First-principles data

## Sc2Rh5P2 in #123
r2SCAN results
3d-projected electron count per Sc site in the occupied bands: 1.7
occupied Sc 3d band center relative to the Fermi level: -2.50 eV
4d-projected electron count per Rh site in the occupied bands: 8.3
occupied Rh 4d band center relative to the Fermi level: -2.78 eV
3p-projected electron count per P site in the occupied bands: 3.5
occupied P 3p band center relative to the Fermi level: -5.45 eV

## Mg17IrZn11 in Cm
r2SCAN results
5d-projected electron count per Ir site in the occupied bands: 8.7
occupied Ir 5d band center relative to the Fermi level: -2.53 eV
3d-projected electron count per Zn site in the occupied bands: 10
occupied Zn 3d band center relative to the Fermi level: -7.64 eV

## Rb3Ta3O6(BO3)2 in #189
r2SCAN results
4p-projected electron count per Rb site in the occupied bands: 6.0
band center ε_4p − E_VBM of occupied Rb states: -8.44 eV
5d-projected electron count per Ta site in the occupied bands: 2.4
band center ε_5d − E_VBM of occupied Ta states: -3.65 eV
2p-projected electron count per B site in the occupied bands: 1.1
band center ε_2p − E_VBM of occupied B states: -4.42 eV

## Au14ZnGa in #65
r2SCAN results
5d-projected electron count per Au site in the occupied bands: 9.8
occupied Au 5d band center relative to the Fermi level: -4.51 eV
3d-projected electron count per Zn site in the occupied bands: 10
occupied Zn 3d band center relative to the Fermi level: -7.85 eV
4s-projected electron count per Ga site in the occupied bands: 1.4
occupied Ga 4s band center relative to the Fermi level: -6.75 eV

## TiRuAs in Pnma
r2SCAN results
3d-projected electron count per Ti site in the occupied bands: 2.9
occupied Ti 3d band center relative to the Fermi level: -2.14 eV
4d-projected electron count per Ru site in the occupied bands: 7.4
occupied Ru 4d band center relative to the Fermi level: -2.82 eV
4s-projected electron count per As site in the occupied bands: 1.5
occupied As 4s band center relative to the Fermi level: -12.66 eV

## Zr2IrIn in #123
r2SCAN results
5p-projected electron count per In site in the occupied bands: 2.4
occupied In 5p band center relative to the Fermi level: -2.64 eV

## BaMgPdAu in #160
r2SCAN results
5p-projected electron count per Ba site in the occupied bands: 6.0
occupied Ba 5p band center relative to the Fermi level: -13.85 eV
4d-projected electron count per Pd site in the occupied bands: 9.7
occupied Pd 4d band center relative to the Fermi level: -2.55 eV
5d-projected electron count per Au site in the occupied bands: 9.8
occupied Au 5d band center relative to the Fermi level: -4.78 eV

## Cr5FeRh6 in #71
r2SCAN results
3d-projected electron count per Cr site in the occupied bands: 4.9
occupied Cr 3d band center relative to the Fermi level: -1.99 eV
3d-projected electron count per Fe site in the occupied bands: 6.5
occupied Fe 3d band center relative to the Fermi level: -3.58 eV
4d-projected electron count per Rh site in the occupied bands: 8.3
occupied Rh 4d band center relative to the Fermi level: -2.85 eV

## Tc2N in #194
r2SCAN results
4d-projected electron count per Tc site in the occupied bands: 5.7
occupied Tc 4d band center relative to the Fermi level: -3.75 eV
2p-projected electron count per N site in the occupied bands: 4.0
occupied N 2p band center relative to the Fermi level: -6.46 eV

## BaPd2PtIn4 in #166
r2SCAN results
5s-projected electron count per In site in the occupied bands: 1.2
occupied In 5s band center relative to the Fermi level: -5.70 eV
5p-projected electron count per In site in the occupied bands: 2.2
occupied In 5p band center relative to the Fermi level: -3.14 eV

## Ti3ZnB4 in #47
r2SCAN results
3d-projected electron count per Ti site in the occupied bands: 3.0
occupied Ti 3d band center relative to the Fermi level: -2.47 eV
3d-projected electron count per Zn site in the occupied bands: 9.9
occupied Zn 3d band center relative to the Fermi level: -7.53 eV
2p-projected electron count per B site in the occupied bands: 2.7
occupied B 2p band center relative to the Fermi level: -4.61 eV

## Rb2Np3RuO12 in #2
r2SCAN+U results
4p-projected electron count per Rb site in the occupied bands: 6.0
band center ε_4p − E_VBM of occupied Rb states: -10.96 eV
6d-projected electron count per Np site in the occupied bands: 1.6
band center ε_6d − E_VBM of occupied Np states: -4.76 eV
5f-projected electron count per Np site in the occupied bands: 3.6
band center ε_5f − E_VBM of occupied Np states: -2.85 eV

## Cu5Zn in #189
r2SCAN results
3d-projected electron count per Cu site in the occupied bands: 9.8
occupied Cu 3d band center relative to the Fermi level: -3.11 eV
3d-projected electron count per Zn site in the occupied bands: 10
occupied Zn 3d band center relative to the Fermi level: -7.68 eV

## La4GaTeS2 in #10
r2SCAN+rVV10 results
3p-projected electron count per S site in the occupied bands: 4.5
occupied S 3p band center relative to the Fermi level: -4.41 eV

## Cs2RuBr5Cl in #107
r2SCAN+rVV10 results
5p-projected electron count per Cs site in the occupied bands: 6.0
band center ε_5p − E_VBM of occupied Cs states: -7.17 eV
4d-projected electron count per Ru site in the occupied bands: 6.4
band center ε_4d − E_VBM of occupied Ru states: -3.28 eV
4p-projected electron count per Br site in the occupied bands: 5.4
band center ε_4p − E_VBM of occupied Br states: -2.20 eV

## BaAg2InSn in #44
r2SCAN results
5p-projected electron count per Ba site in the occupied bands: 6.0
occupied Ba 5p band center relative to the Fermi level: -13.96 eV
4d-projected electron count per Ag site in the occupied bands: 9.8
occupied Ag 4d band center relative to the Fermi level: -4.93 eV
5s-projected electron count per In site in the occupied bands: 1.4
occupied In 5s band center relative to the Fermi level: -5.45 eV

## Ti4CrAl3 in #123
r2SCAN results
3d-projected electron count per Ti site in the occupied bands: 3.0
occupied Ti 3d band center relative to the Fermi level: -1.69 eV
3d-projected electron count per Cr site in the occupied bands: 5.3
occupied Cr 3d band center relative to the Fermi level: -1.50 eV
3p-projected electron count per Al site in the occupied bands: 2.4
occupied Al 3p band center relative to the Fermi level: -3.08 eV

## Heusler Ni2MnSi
r2SCAN results
3d-projected electron count per Ni site in the occupied bands: 8.9
occupied Ni 3d band center relative to the Fermi level: -2.54 eV
3d-projected electron count per Mn site in the occupied bands: 5.7
occupied Mn 3d band center relative to the Fermi level: -3.14 eV
3p-projected electron count per Si site in the occupied bands: 3.3
occupied Si 3p band center relative to the Fermi level: -4.90 eV

## Rb2Ni2PtSe4 in #69
r2SCAN+rVV10 results
4p-projected electron count per Se site in the occupied bands: 4.6
band center ε_4p − E_VBM of occupied Se states: -3.49 eV

## La2CoSi2 in #12
r2SCAN results
3p-projected electron count per Si site in the occupied bands: 3.0
occupied Si 3p band center relative to the Fermi level: -2.35 eV

## HfMnAs in #11
r2SCAN results
5d-projected electron count per Hf site in the occupied bands: 3.3
occupied Hf 5d band center relative to the Fermi level: -2.98 eV
3d-projected electron count per Mn site in the occupied bands: 5.8
occupied Mn 3d band center relative to the Fermi level: -2.40 eV
4s-projected electron count per As site in the occupied bands: 1.5
occupied As 4s band center relative to the Fermi level: -12.77 eV

## Sr2Au4SnGe3 in #115
r2SCAN results
4s-projected electron count per Ge site in the occupied bands: 1.7
occupied Ge 4s band center relative to the Fermi level: -8.50 eV
4p-projected electron count per Ge site in the occupied bands: 3.2
occupied Ge 4p band center relative to the Fermi level: -3.17 eV

## CaMn5P3 in #63
r2SCAN results
3d-projected electron count per Mn site in the occupied bands: 5.8
occupied Mn 3d band center relative to the Fermi level: -2.85 eV
3p-projected electron count per P site in the occupied bands: 4.2
occupied P 3p band center relative to the Fermi level: -4.53 eV

## La3RhSn2 in #62
r2SCAN results
5d-projected electron count per La site in the occupied bands: 2.0
occupied La 5d band center relative to the Fermi level: -1.86 eV
4f-projected electron count per La site in the occupied bands: 0.2
occupied La 4f band center relative to the Fermi level: -1.39 eV
4d-projected electron count per Rh site in the occupied bands: 8.3
occupied Rh 4d band center relative to the Fermi level: -2.34 eV